First-principles data

According to rev-vdW-DF2, the reaction MoCp(CO)2(NO)* + O* → Mo(CO)2(NO)* + cyclo[CH(O)CHCHCHCH]* on Mo(111) (remark: this method puts whole depositions too far uphill) has a reaction energy (each species adsorbed separately) of 1.22 eV.